First-principles data

CrSi$_{28}$C$_{3}$ (space group I$\bar{4}$3m) by B3LYP → net magnetization 0.00 Bohr magnetons per atom
SnIn$_{24}$Si$_{23}$O$_{72}$ (space group P312) by DFT-r2SCAN → net magnetization 0.00 Bohr magnetons per atom
Cd2SiO4 (space group Pnma) by DFT-r2SCAN → net magnetization 0.00 Bohr magnetons per atom
Zn$_{2}$MgS$_{3}$ (space group Cmc2$_{1}$) by r2SCANh → net magnetization 0.00 Bohr magnetons per atom
AlRh$_{2}$Si$_{2}$ (space group P$\bar{3}$m1) by DFT-r2SCAN → net magnetization 0.00 Bohr magnetons per atom
Tl$_{3}$Sc$_{9}$C$_{2}$ (space group P$\bar{3}$m1) by r2SCAN+rVV10 → net magnetization 0.00 Bohr magnetons per atom
Sc6Se2S (space group P-31m) by r2SCAN+rVV10 → net magnetization 0.00 Bohr magnetons per atom
NbSe$_{5}$ (space group Cmcm) by optB86b-vdW → net magnetization 0.00 Bohr magnetons per atom
PbMg$_{2}$ (space group Pnma) by DFT-r2SCAN → net magnetization 0.00 Bohr magnetons per atom
ScAl2Ge (space group I4/mmm) by r2SCAN+rVV10 → net magnetization 0.00 Bohr magnetons per atom
Bi$_{15}$O$_{24}$B (space group P1) by r2SCANh → net magnetization 0.00 Bohr magnetons per atom
SnCu$_{4}$ (space group I4/m) by DFT-r2SCAN → net magnetization 0.00 Bohr magnetons per atom
NaAsTeO$_{6}$ (space group P$\bar{3}$1c) by DFT-r2SCAN → net magnetization 0.00 Bohr magnetons per atom
Fe$_{2}$Sr$_{2}$OSe$_{2}$F$_{2}$ (space group I4/mmm) by r2SCAN+U → net magnetization 0.00 Bohr magnetons per atom
Pb$_{8}$Te (space group R$\bar{3}$m) by DFT-r2SCAN → net magnetization 0.00 Bohr magnetons per atom
In$_{7}$Sc$_{8}$AgF$_{48}$ (space group R$\bar{3}$) by DFT-r2SCAN (remark: the magnetic order is undecided) → net magnetization 0.03 Bohr magnetons per atom
Ni3InGa2 (space group P6/mmm) by DFT-r2SCAN → net magnetization 0.00 Bohr magnetons per atom
NbSnO$_{4}$ (space group Cm) by DFT-r2SCAN → net magnetization 0.00 Bohr magnetons per atom
rhombohedral AlPd by r2SCAN+rVV10 → net magnetization 0.00 Bohr magnetons per atom
SnIn$_{2}$ZnO$_{6}$ (space group Ibca) by DFT-HSE06 → net magnetization 0.00 Bohr magnetons per atom
MoIr$_{7}$N$_{16}$ (space group P1) by DFT-r2SCAN (remark: the magnetic order is undecided) → net magnetization 0.04 Bohr magnetons per atom
ReSi (space group P2$_{1}$3) by DFT-r2SCAN → net magnetization 0.00 Bohr magnetons per atom
half-Heusler NiYSb by DFT-r2SCAN → net magnetization 0.00 Bohr magnetons per atom
CdBe$_{4}$Pt$_{5}$ (space group P4/mmm) by DFT-r2SCAN → net magnetization 0.00 Bohr magnetons per atom